Ru(0001) surface with a 1/4 ML p(2×2) oxygen adlayer in hcp hollow sites, C atom (bonded to 2 H, C and S) of intact adsorbed HexSH, adsorbate coverage of 0.99 per nm² | r2SCAN ΔSCF on r2SCAN+rVV10 geometries (remark: its lab check passed, but had no case like this) | C 1s core-level binding energy (CLBE, Fermi-level reference, aligned to one measured peak): 284.87 eV
a-SiO2 (4.1 OH/nm²), C atom (bonded to 3 H and Al; C-Al 1.96 Å; one of 2 alike) of intact adsorbed AlMe3, adsorbate coverage of 0.69 per nm² | PBEsol ΔSCF on r2SCAN+rVV10 geometries (remark: its lab check passed, but had no case like this; one small patch, and a learned potential made the glass; the surface is metastable, as it has a lower form; at best metastable, as a reacted form is lower) | carbon 1s ionisation energy referred to the adsorbate-free surface's vacuum level after calibration against a single measured line: 288.17 eV